F8InNa5 (I-4) by WC (remark: doubtful: it includes the strain energy of another functional's geometry) => energy relative to the R-3m phase 26.06 meV per atom
STeV (P2/m) by r2SCAN+rVV10 => DOS within ~0.2 eV of E_F 0.405 states/eV per atom, spin polarisation near the Fermi level 77.89 %, VRH shear modulus G 17.39 GPa, Hill-averaged Young's modulus 44.25 GPa, maximum site-projected spin moment 1.429 μ_B, Poisson's ratio (Voigt–Reuss–Hill average) 0.273
Pd3Si4 (R-3m), -1.2% biaxial strain in the (0001) plane by DFT (r2SCAN) => cell volume per atom 15.6 A^3/atom
Ba4Ga3Si (Pmm2) by DFT (r2SCAN) => calculated density 4.713 g/cc, nearest-neighbor distance averaged over all atoms 3.043 Å, unit-cell parameter a 4.384 Å, unit-cell edge length b 4.970 Å, c-axis length 12.72 Å, average distance from the Si site to its 2 nearest neighbors 2.627 Å
CrN4Ru2Ta (R3m) by DFT (PBEsol) => computed band-gap energy 0.00 eV
In3S4 (Fd-3m), ε_biax = +2% in the (001) plane, all other strains zero by DFT (PBEsol) (remark: doubtful) => E(ε) − E(0) 7.131 meV per atom
BiLiO3 (R3c) by DFT (PBEsol) => elastic tensor component C13 62.44 GPa, elastic tensor component C33 173.3 GPa, elastic tensor component C44 79.83 GPa, Poisson's ratio (Voigt–Reuss–Hill average) 0.221, longitudinal wave speed c_L in a polycrystal 4.963 km/s, transverse elastic wave velocity in the polycrystal 2.970 km/s
Cu12SnZn3 (P4/mmm) by MVS => DOS within ~0.4 eV of E_F 0.268 states/eV per atom
Ta2MoSi2 (P4/mbm) by BEEF-vdW => computed band-gap energy 0.00 eV
Ag2CoCu3Sn6 (P3m1) by hybrid DFT (HSE06) => computed band-gap energy 0.00 eV
O3SrTi (I4/m), +2% equibiaxial strain in (001) by DFT (PBEsol) => hole effective mass (harmonic mean over directions) 2.335 m_e, E(ε) − E(0) 3.160 meV per atom, average in-plane stress (tensile positive) 1.829 GPa
H2HfS2 (C2/m), using the HfH2Se2 cell parameters by r2SCAN+D3(BJ) => computed direct band gap 2.473 eV